When Rh9Sc3Ba2 (Immm, no. 71) is calculated with DFT (r2SCAN), the density is 8.40 g/cm³, the energy above competing phases is 186 meV/atom, the cohesive energy is 5.05 eV/atom and the states at Fermi level is 0.88 per eV per atom.
When TaCoTe2 (P3m1, no. 156) is calculated with DFT (r2SCAN), the density is 8.34 g/cm³, the energy above competing phases is -81 meV/atom and the cohesive energy is 4.71 eV/atom.
We ran vdW-DF3-opt2 on CsAs4O6Cl (P6/mmm, no. 191) and found that its density is 4.09 g/cm³ and its energy above competing phases is -22 meV/atom.
When Os2ZrLu (Fm-3m, no. 225) is calculated with DFT (r2SCAN), the density is 15.07 g/cm³, the cohesive energy is 7.01 eV/atom and the states at Fermi level is 0.476 per eV per atom.